{"compound": "C_2O≡Si• near the interface of SiO2 on 3C-SiC(001)", "system": "0.8 Å into the 3C-SiC from interface 1, total charge 0, reaction: Si• + H2O → Si-OH + H", "method": "RPBE", "remark": "one path at one site in one model; the bonds that change differ from those named; a higher saddle may be missing; more than one step, with one saddle converged; not checked against measurements", "TS energy referenced to the separated reactants, neutral dangling bond and gas-phase H2O [eV]": 2.87}
{"compound": "a Ge dangling bond (backed by two Si and one Ge) near the interface of SiO2 on relaxed Si0.75Ge0.25(001)", "system": "1.4 Å into the Si0.75Ge0.25 from interface 1, total charge 0, reaction: Ge• + H2O → Ge-OH + H", "method": "DFT (r2SCAN)", "remark": "one path at one site in one model; the released atom ends up bonded, not free; more than one step, with one saddle converged; not checked against measurements", "TS energy referenced to the separated reactants, neutral dangling bond and gas-phase H2O [eV]": 1.72}